First-principles data

K2TlCuCl6 (I4/m) | r2SCAN+rVV10 | Cu local moment: 0.09 Bohr magnetons
Cs3Sc2NpTe6 (C2/m) | HSE06 hybrid DFT | calculated energy band gap: 1.56 eV
Pd5CuGa6 (Cmmm) | r2SCAN meta-GGA | mean net atomic charge of Pd from Bader analysis: -0.57 e | mean net atomic charge of Cu from Bader analysis: -0.09 e | mean net atomic charge of Ga from Bader analysis: 0.49 e
ZnZrNb2O8 (P2) | r2SCAN meta-GGA | shear modulus of elasticity: 55.4 GPa | elastic modulus: 149 GPa | negative ratio of transverse to axial strain: 0.35 | calculated density: 5.59 g/cc | bulk modulus (K): 161 GPa | universal elastic anisotropy (AU): 1.1